Calculated properties

| compound | space group | functional | remark | result |
|---|---|---|---|---|
| Cr23C6-type Fe23B6 | Fm-3m | r²SCAN | metallic, and in good metals electrons carry most of the heat | ratio of bulk modulus to shear modulus 2.10; longitudinal speed of sound 6.50 km/s; transverse sound velocity 3.51 km/s; average speed of sound 3.92 km/s; θ_Debye 533 K; minimum phonon thermal conductivity 1.6 W/mK |
| tetragonal CaAgTeF | P4/nmm | r²SCAN shifted to the HSE06 gap | - | long-wavelength refractive index 2.55; ε_inf 6.49; RI at 589 nm 2.81; Δn (long-wavelength limit) 0.033; Δn at 589 nm 0.055; direct absorption edge (α = 1 μm⁻¹) 2.22 eV |
| Pd3Pt3Ga2 | Pmmm | r²SCAN | - | N_4d(EF) of Pd in states/(eV·Pd atom) 0.95; N_5d(EF) of Pt in states/(eV·Pt atom) 0.95; N_4s(EF) of Ga in states/(eV·Ga atom) 0.20; N_4p(EF) of Ga in states/(eV·Ga atom) 0.13 |
| La2AgAs | Cmcm | r²SCAN+rVV10 | - | mean net atomic charge of La from Bader analysis 1.45 e; mean net atomic charge of Ag from Bader analysis -1.13 e; mean net atomic charge of As from Bader analysis -1.76 e |
| cubic MgZrIrAl | F-43m | r²SCAN | - | volume 16.6 A^3/atom |
| C15H11N3O4S | P21 | r²SCAN+rVV10 | - | average Bader volume of C 10.5 Å^3; average Bader volume of H 5.9 Å^3; average Bader volume of O 17.1 Å^3; average Bader volume of N 11.8 Å^3; average Bader volume of S 5.5 Å^3 |
| monoclinic NaAgCrCl6 | C2 | r²SCAN+U shifted to the HSE06 gap | - | principal refractive index at 589 nm (axis inclined 26° to c) 1.91; refractive index at 589 nm in a direction 29° from the a axis 2.35; refractive index nb at 589 nm 3.64 |
| EuNiF5 | C2/c | r²SCAN+U | - | volume 14.8 A^3/atom |